Simulation summary

Hf2GaC (R-3m), neutral Hf vacancy, 28-atom cell | GGA-PBEsol | density of states within about 0.4 eV of the Fermi level: 0.427 states/eV per atom
YSeF (Pnma), neutral H interstitial, 24-atom cell, from the pure elements | r2SCAN meta-GGA (remark: doubtful: it includes the strain energy of another functional's geometry) | formation energy: 2.13 eV
MnCr2Se4 (P-1), neutral Cr vacancy, 28-atom cell, from the pure elements | PET-OMat-S (machine-learned potential) (remark: doubtful) | formation energy: 1.27 eV
CdBi2S4 (C2/m) | HSEsol | theoretical band gap: 1.97 eV
La$_4$GeAsS$_2$ (P2/m), neutral V$_\text{As}$, 32-atom cell, μ$_i$ = μ$_i$(pure element) | HSE06 hybrid DFT (remark: doubtful: it includes the strain energy of another functional's geometry) | formation energy: 4.14 eV
Hf$_2$TiTe$_6$ (hafnium titanium telluride) (C2/m) | r²SCAN+D3(BJ) | volume: 30.5 Å³/atom
TiPt$_5$ intermetallic (Cmmm) | HSE06 hybrid DFT | theoretical band gap: 0.00 eV
TiMo$_3$S$_7$Te (P3m1), neutral V$_\text{S}$ (site 5 of 7), 36-atom cell, μ$_i$ = μ$_i$(pure element) | rVV10 | formation energy: 3.13 eV
SnGe2N4 (Fd-3m), neutral Ge vacancy, 28-atom cell | r2SCAN meta-GGA | net spin moment of the cell: 4 μB | largest spin moment on one atom: 0.618 μB
Pd$_2$Au$_2$Al intermetallic (I4/mmm), In$_\text{Al}$, substituted fraction x = 1/5 | HSE06 hybrid DFT | substitution energy: 1.33 eV
Ir$_5$Rh intermetallic (Amm2), (110) facet, 3.5 Å thick film | GAM | density of states within about 0.2 eV of the Fermi level: 1.616 states/eV per atom
Mn$_3$Fe$_4$ intermetallic (R3) | AM05 | density of states within about 0.4 eV of the Fermi level: 1.368 states/eV per atom | spin polarisation near the Fermi level: 42.56 % | largest spin moment on one atom: 2.175 μB
YGaN$_2$ (yttrium gallium nitride) (P3m1), (11$\bar{2}$0) facet, 5.3 Å thick film | HSEsol | theoretical smallest direct gap: 2.125 eV
Cr$_3$GaN (chromium gallium nitride) (R$\bar{3}$m) | r2SCAN meta-GGA | density of states within about 0.4 eV of the Fermi level: 0.910 states/eV per atom
Sr$_3$Sn$_5$ intermetallic (Cmcm), In$_\text{Sn}$ (11-fold site), substituted fraction x = 1/20 | r²SCAN+SOC (remark: doubtful: it includes the strain energy of another functional's geometry) | substitution energy: 0.07 eV
LaYGe$_3$ (lanthanum yttrium germanide) (C2/c) | r2SCAN meta-GGA | lattice constant a: 4.361 Å | lattice constant b: 26.86 Å | lattice constant c: 4.030 Å
YRh$_2$B$_2$C (I4/mmm), (100) facet, 9.4 Å thick film | HSEsol | theoretical band gap: 0.00 eV
Ti$_2$V$_2$GeSi (P4mm), Zr$_\text{V}$, substituted fraction x = 1/8 | rev-vdW-DF2 | density of states within about 0.4 eV of the Fermi level: 0.661 states/eV per atom
Ni2Ag2In5Bi (P3m1) | GGA-PBEsol | elastic constant C33: 80.68 GPa | elastic constant C44: 12.45 GPa | Poisson's ratio (Hill average): 0.401 | longitudinal speed of sound in a polycrystal: 3.229 km/s | transverse speed of sound in a polycrystal: 1.313 km/s | elastic Debye temperature: 161.3 K
KAg$_3$ZrSe$_4$ (potassium silver zirconium selenide) (P$\bar{4}$3m) | GGA-PBEsol | electron effective mass: 0.26 m_e
InAl5As4Sb2 (P3m1), Sn substituting for Al (site 4 of 5), 1 in 20 | vdW-DF2 | substitution energy: 1.51 eV
Nb2Pt (P4/nmm) | HSE06 hybrid DFT | volume: 17.0 Å³/atom
Rb$_2$SiF$_6$ (Fm$\bar{3}$m), (110) facet, 5.9 Å thick film | HSE06@PBE | theoretical smallest direct gap: 8.632 eV
tetragonal YNbO$_4$ (I4$_1$/a), Mn$_\text{Nb}$, substituted fraction x = 1/10 | r²SCAN+rVV10 | net spin moment of the cell: 2 μB | largest spin moment on one atom: 1.598 μB